compound & space group & theory & volume-normalised absorption cross-section of a small spherical particle in water over 400–700 nm [μm²/μm³] & volume-normalised absorption cross-section of a small spherical particle in water over 700–1350 nm [μm²/μm³] \\
\hline
YNi$_{4}$Ga$_{8}$ & I4/mmm & r²SCAN & 13 & 5.2 \\
Y$_{4}$Ni$_{2}$SnGe$_{4}$ & C2/m & r²SCAN & 14 & 5.1 \\